First-principles data

[r2SCAN meta-GGA] Sc2InGaO6 (R-3), R-3 ordered phase, 33% dissimilar pairs: total energy with respect to the R-3 configuration with 67% unlike-atom pairs = -14.17 meV/atom
[DFT-LDA] Ag2TeCl6 (R-3), R3 ordered phase, 67% dissimilar pairs (remark: doubtful: it includes the strain energy of another functional's geometry): total energy with respect to the R-3 configuration with 67% unlike-atom pairs = 0.148 meV/atom
[r2SCAN+D3(BJ)] Ag2TeBr6 (R-3), R3 ordered phase, 67% dissimilar pairs: total energy with respect to the R-3 configuration with 67% unlike-atom pairs = 0.010 meV/atom
[DFT (PBEsol)] BaGa2GeO6 (R3), R3 order with 67% unlike pairs: total energy with respect to the R-3 configuration with 67% unlike-atom pairs = 3.527 meV/atom